1. double perovskite WMgBa2O6 (space group Fm-3m, #225): LDA (remark: doubtful) reciprocal of the direction-averaged inverse hole effective mass 1.556 m0
2. Ba2LaTaO6 (space group R-3), +2.4% biaxial strain in the (10-10) plane, other dimensions held: B1WC calculated minimum direct band gap 4.893 eV
3. CuPdRb2F6 (space group Fm-3m, #225), at the lattice parameters of Rb2PdAgF6: BLYP magnetic moment per atom 0.00 μB per atom
4. Al8Sc3Ba (space group P3m1, #156): GGA-PBEsol bulk resistivity at room temperature 50.4 μΩ-cm
5. Al3Nb2Hf2 (space group P6/mmm, #191): PBEsol+DMFT highest long-lived on-site d-electron moment in the paramagnetic (PM) phase 0.174 Bohr magnetons, instantaneous d-shell moment (maximum over sites) 1.755 Bohr magnetons, m*/m_band 1.098
6. Ga2AlAs2Sb5 (space group R3m): HSE06 formation enthalpy 0.00 eV/atom
7. Zr4WCr (space group P4/mmm): GGA-PBEsol second-order elastic constant C13 87.12 GPa, second-order elastic constant C33 158.8 GPa, second-order elastic constant C44 17.97 GPa, max. atomic spin moment ms 1.159 Bohr magnetons, polycrystalline Poisson's ratio ν (Hill average) 0.392, longitudinal wave velocity of the polycrystalline aggregate 4.199 km s⁻¹
8. CsLaSe2 (space group P-3m1): LDA volume 34.1 A^3/atom
9. NbRu2Al (space group Fm-3m), +0.5% biaxial strain in the (001) plane: GGA-PBEsol lowest ω_opt(Γ) (< 0 if imaginary) 198.4 cm⁻¹
10. NbLaSr2O6 (space group C2/m, #12): MACE-MPA-0 (machine-learned potential) compression modulus 121 GPa
11. In2ScLuN4 (space group Cmmm, #65): HSE06 (remark: without LO-TO splitting) ω_max(Γ) 614 cm⁻¹
12. Li7O2Cl3 (space group I4/mmm, #139): PET-OMat-S (machine-learned potential) (remark: without LO-TO splitting) ω_max(Γ) 584 cm⁻¹
13. LuSb2O4Cl (space group P4/mmm, #123), +0.8% (100) biaxial strain: MACE-MPA-0 (machine-learned potential) volume 15.4 A^3/atom
14. Au2GeSSe2 (space group Cmc21, #36): mBEEF calculated Eg 1.16 eV
15. In2NAs (space group P-4m2): PBEsol+SOC calculated Eg 0.00 eV
16. GaTiZr4 (space group P4/mmm, #123): r2SCAN+SOC formation enthalpy -0.15 eV/atom